r2SCAN+rVV10 gives a shorted capacitor of polar (Pca21) Hf0.5Zr0.5O2 (001) between Ti-ended TiN(111) electrodes (8 cation planes thick, ordered alloy, at -1% biaxial strain, rock-salt TiN strained to fit the film, abrupt single-domain model, polarization counted from cubic fluorite) (remark: not checked against measurements) an electrode ε2 (lower principal value, matched to film, tensile +) of 0.2 % and a highest eigenvalue of the in-plane strain tensor of the electrode matched to the film (tension positive) of 0.4 %.
r2SCAN+rVV10 predicts that a parallel-plate capacitor of wurtzite-type AlN(0001) with both Pt(111) plates grounded (6 cation planes thick, fcc Pt strained to fit the film, abrupt single-domain model) (remark: not checked against measurements) has an electrode ε2 (lower principal value, matched to film, tensile +) of -3.5 % and a highest eigenvalue of the in-plane strain tensor of the electrode matched to the film (tension positive) of -3.5 %.
r2SCAN+rVV10 gives wurtzite GaN(0001) sandwiched between short-circuited Co(0001) electrodes (8 cation planes thick, hcp Co strained to fit the film, abrupt single-domain model) (remark: not checked against measurements) an electrode ε2 (lower principal value, matched to film, tensile +) of -2.5 % and a highest eigenvalue of the in-plane strain tensor of the electrode matched to the film (tension positive) of -2.5 %.
r2SCAN+rVV10 gives a VN(001)/P4mm-BaTiO3(001)/VN(001) capacitor under short-circuit boundary conditions (17 cation planes thick, ending in BaO, rock-salt VN strained to fit the film, abrupt single-domain model) (remark: not checked against measurements) an electrode ε2 (lower principal value, matched to film, tensile +) of -3.2 % and a highest eigenvalue of the in-plane strain tensor of the electrode matched to the film (tension positive) of -3.2 %.
r2SCAN+rVV10 gives a parallel-plate capacitor of wurtzite-type AlN(0001) with both Al(110) plates grounded (8 cation planes thick, fcc Al strained to fit the film, abrupt single-domain model) (remark: not checked against measurements) an electrode ε2 (lower principal value, matched to film, tensile +) of -4.7 % and a highest eigenvalue of the in-plane strain tensor of the electrode matched to the film (tension positive) of -2.7 %.
r2SCAN+rVV10 gives a shorted capacitor of polar (Pca21) Hf0.5Zr0.5O2 (111) between Au(111) electrodes (6 cation planes thick, ordered alloy, fcc Au strained to fit the film, abrupt single-domain model, polarization counted from cubic fluorite) (remark: not checked against measurements) an electrode ε2 (lower principal value, matched to film, tensile +) of -7.2 % and a highest eigenvalue of the in-plane strain tensor of the electrode matched to the film (tension positive) of -4.8 %.
r2SCAN+rVV10 gives a wurtzite GaN(0001) film sandwiched between Ta-terminated TaC(111) electrodes under short-circuit conditions (8 cation planes thick, rock-salt TaC strained to fit the film, single domain) (remark: not checked against measurements) an electrode ε2 (lower principal value, matched to film, tensile +) of 1.0 % and a highest eigenvalue of the in-plane strain tensor of the electrode matched to the film (tension positive) of 1.0 %.
r2SCAN+rVV10 gives wurtzite AlN(0001) sandwiched between short-circuited Zr(0001) electrodes (8 cation planes thick, hcp Zr strained to fit the film, single domain) (remark: not checked against measurements) an electrode ε2 (lower principal value, matched to film, tensile +) of -4.2 % and a highest eigenvalue of the in-plane strain tensor of the electrode matched to the film (tension positive) of -4.2 %.
r2SCAN+rVV10 gives a short-circuited thin-film capacitor of (001)-oriented P4mm KNbO3 contacted by the IrO2 planes of two SrIrO3(001) electrodes (17 cation planes thick, ending in KO, cubic perovskite SrIrO3 strained to fit the film, abrupt single-domain model) (remark: not checked against measurements) an electrode ε2 (lower principal value, matched to film, tensile +) of 0.2 % and a highest eigenvalue of the in-plane strain tensor of the electrode matched to the film (tension positive) of 0.2 %.
r2SCAN+rVV10 gives a TiN(001)/P4mm-BaTiO3(001)/TiN(001) capacitor under short-circuit boundary conditions (16 cation planes thick, ending in TiO2 below and BaO above, rock-salt TiN strained to fit the film, abrupt single-domain model) (remark: not checked against measurements) an electrode ε2 (lower principal value, matched to film, tensile +) of -6.1 % and a highest eigenvalue of the in-plane strain tensor of the electrode matched to the film (tension positive) of -6.1 %.
r2SCAN+rVV10 predicts that a zero-bias MIM junction of FE HfO2(001) (Pca2_1) with Ir(111) on both sides (8 cation planes thick, fcc Ir strained to fit the film, abrupt single-domain model, polarization counted from cubic fluorite) (remark: not checked against measurements) has an electrode ε2 (lower principal value, matched to film, tensile +) of -4.0 % and a highest eigenvalue of the in-plane strain tensor of the electrode matched to the film (tension positive) of 6.4 %.
r2SCAN+rVV10 gives a wurtzite-structured GaN(0001) thin film with boron-terminated ZrB2(0001) top and bottom electrodes shorted together (8 cation planes thick, AlB2-type ZrB2 strained to fit the film, abrupt single-domain model) (remark: not checked against measurements) an electrode ε2 (lower principal value, matched to film, tensile +) of 0.5 % and a highest eigenvalue of the in-plane strain tensor of the electrode matched to the film (tension positive) of 0.5 %.
r2SCAN+rVV10 gives a (100) slab of the tetragonal P42/nmc polymorph of HfO2 between short-circuited W(110) capacitor plates (8 cation planes thick, clamped to the polar phase's lattice, pseudocubic indices, fourfold axis in the plane along the polar phase's long axis, bcc W strained to fit the film, abrupt single-domain model) (remark: not checked against measurements) an electrode ε2 (lower principal value, matched to film, tensile +) of -0.1 % and a highest eigenvalue of the in-plane strain tensor of the electrode matched to the film (tension positive) of 1.7 %.
r2SCAN+rVV10 predicts that a shorted capacitor of tetragonal (P4mm) BaTiO3 (001) between Co-ended CoAl(001) electrodes (17 cation planes thick, ending in BaO, CsCl-type CoAl strained to fit the film, abrupt single-domain model) (remark: not checked against measurements) has an electrode ε2 (lower principal value, matched to film, tensile +) of -0.5 % and a highest eigenvalue of the in-plane strain tensor of the electrode matched to the film (tension positive) of -0.5 %.
r2SCAN+rVV10 predicts that a ferroelectric Pca2_1 ZrO2(001) film sandwiched between Ti-terminated TiN(111) electrodes under short-circuit conditions (4 cation planes thick, rock-salt TiN strained to fit the film, abrupt single-domain model, polarization counted from cubic fluorite) (remark: not checked against measurements) has an electrode ε2 (lower principal value, matched to film, tensile +) of 1.7 % and a highest eigenvalue of the in-plane strain tensor of the electrode matched to the film (tension positive) of 1.9 %.
r2SCAN+rVV10 predicts that a wurtzite AlN(0001) film sandwiched between Ti-terminated TiN(111) electrodes under short-circuit conditions (8 cation planes thick, rock-salt TiN strained to fit the film, abrupt single-domain model) (remark: not checked against measurements) has an electrode ε2 (lower principal value, matched to film, tensile +) of 3.9 % and a highest eigenvalue of the in-plane strain tensor of the electrode matched to the film (tension positive) of 3.9 %.
r2SCAN+rVV10 predicts that a zero-bias MIM junction of FE ZrO2(001) (Pca2_1) with Ti(0001) on both sides (8 cation planes thick, hcp Ti strained to fit the film, abrupt single-domain model, polarization counted from cubic fluorite) (remark: not checked against measurements) has an electrode ε2 (lower principal value, matched to film, tensile +) of 3.7 % and a highest eigenvalue of the in-plane strain tensor of the electrode matched to the film (tension positive) of 3.9 %.
r2SCAN+rVV10 gives a ferroelectric Pca2_1 Hf0.5Zr0.5O2(001) film sandwiched between Mo-terminated MoN(0001) electrodes under short-circuit conditions (8 cation planes thick, ordered alloy, NiAs-type MoN strained to fit the film, abrupt single-domain model, polarization counted from cubic fluorite) (remark: not checked against measurements) an electrode ε2 (lower principal value, matched to film, tensile +) of -8.1 % and a highest eigenvalue of the in-plane strain tensor of the electrode matched to the film (tension positive) of 1.9 %.
r2SCAN+rVV10 predicts that a shorted capacitor of tetragonal (P4mm) KNbO3 (001) between TiN(001) electrodes (17 cation planes thick, ending in NbO2, rock-salt TiN strained to fit the film, abrupt single-domain model) (remark: not checked against measurements) has an electrode ε2 (lower principal value, matched to film, tensile +) of -6.0 % and a highest eigenvalue of the in-plane strain tensor of the electrode matched to the film (tension positive) of -6.0 %.
r2SCAN+rVV10 gives a shorted capacitor of tetragonal (P4mm) BaTiO3 (001) between Ru-ended RuAl(001) electrodes (17 cation planes thick, ending in BaO, CsCl-type RuAl strained to fit the film, abrupt single-domain model) (remark: not checked against measurements) an electrode ε2 (lower principal value, matched to film, tensile +) of -5.9 % and a highest eigenvalue of the in-plane strain tensor of the electrode matched to the film (tension positive) of -5.9 %.
r2SCAN+rVV10 gives a TiN(001)/P4mm-PbTiO3(001)/TiN(001) capacitor under short-circuit boundary conditions (16 cation planes thick, ending in TiO2 below and PbO above, rock-salt TiN strained to fit the film, abrupt single-domain model) (remark: not checked against measurements) an electrode ε2 (lower principal value, matched to film, tensile +) of -8.1 % and a highest eigenvalue of the in-plane strain tensor of the electrode matched to the film (tension positive) of -8.1 %.
r2SCAN+rVV10 predicts that a zero-bias MIM junction of FE Hf0.5Zr0.5O2(111) (Pca2_1) with Ru(0001) on both sides (4 cation planes thick, ordered alloy, hcp Ru strained to fit the film, abrupt single-domain model, polarization counted from cubic fluorite) (remark: not checked against measurements) has an electrode ε2 (lower principal value, matched to film, tensile +) of -0.1 % and a highest eigenvalue of the in-plane strain tensor of the electrode matched to the film (tension positive) of 2.6 %.
r2SCAN+rVV10 gives a shorted capacitor of polar (Pca21) Hf0.5Zr0.5O2 (001) between Pd(111) electrodes (8 cation planes thick, ordered alloy, fcc Pd strained to fit the film, abrupt single-domain model, polarization counted from cubic fluorite) (remark: not checked against measurements) an electrode ε2 (lower principal value, matched to film, tensile +) of -4.9 % and a highest eigenvalue of the in-plane strain tensor of the electrode matched to the film (tension positive) of 5.4 %.